Computed values

Hf4InTe8 [R-3m], neutral Te interstitial, 52-atom cell
functional: DFT-r2SCAN
density of states within about 0.4 eV of the Fermi level: 0.334 states/eV per atom

CuCr2O4 [Fd-3m], neutral H interstitial, 28-atom cell, from the pure elements
functional: MS-B86bl
remark: doubtful: it includes the strain energy of another functional's geometry
formation energy: 0.23 eV

hexagonal Ru3Pt [P6_3/mmc, no. 194], Cu replacing Ru (Cu_Ru), substituted fraction x = 1/18
functional: HSEsol
density of states within about 0.4 eV of the Fermi level: 0.747 states/eV per atom

tetragonal YScRhPt (1 1 0) [P4mm, no. 99], slab thickness = 7.0 Å
functional: DFT-PBEsol
work function: 3.71 eV

L10 VIr [P4/mmm, no. 123], Zn replacing Ir (Zn_Ir), substituted fraction x = 1/16
functional: DFT-r2SCAN
density of states within about 0.4 eV of the Fermi level: 0.900 states/eV per atom

monoclinic Ca2RhF8 (0 0 1) [C2/m, no. 12], slab thickness = 8.5 Å
functional: DFT-r2SCAN
surface energy: 0.52 J/m2

Fr2Na3I5 [C2/m], (010) surface, 4.9 Å film
functional: DFT-r2SCAN
electron affinity: 1.29 eV

La3Pd4Zn4 [C2/m], Ge substituting for Zn, 1 in 12
functional: DFT-r2SCAN
density of states within about 0.4 eV of the Fermi level: 0.516 states/eV per atom